Calculated properties

1. Zr(NMe2)4 adsorbed on α-cristobalite SiO2(101) with 4.9 single silanols per nm², non-dissociative adsorption, θ = 0.61 nm⁻²: r2SCAN+rVV10 (remark: this method missed its lab check; at best metastable, as a reacted form is lower in r2SCAN+rVV10) adsorption energy, defined as E(adsorbate/surface) − E(surface) − E(free adsorbate) -1.22 eV
2. SiH2 adsorbed on hydroxylated α-Al2O3(0001), with 15.3 bridging OH per nm², coverage 0.73 per nm², intact: RPBE-D3//r2SCAN+rVV10 (remark: not checked against measurements) adsorption energy, defined as E(adsorbate/surface) − E(surface) − E(free adsorbate) -1.79 eV